{"formula": "a-Ga2O3", "case": "O atom (bonded to 3 Ga; 3.10 Å from the defect) at an O vacancy (charge +2; the missing O was bonded to 3 Ga; nearest metals Ga at 2.1 Å, Ga at 2.1 Å, Ga at 2.3 Å, Ga at 2.7 Å and Ga at 3.1 Å)", "xc": "HSE06 on r²SCAN geometries", "remark": "such values missed their lab check; a learned potential made the glass", "¹⁷O quadrupolar coupling constant C_Q [MHz]": 4.02}